Simulation summary

According to SevenNet-0 (machine-learned potential), La4O3Sb2 (#187) has an average volume per atom of 25.3 Å3/atom.
According to SevenNet-l3i5 (machine-learned potential), MnCoPd3Ni3 (P-4m2) has a lowest zone-centre optic mode frequency (negative when imaginary) of 93.03 cm⁻¹.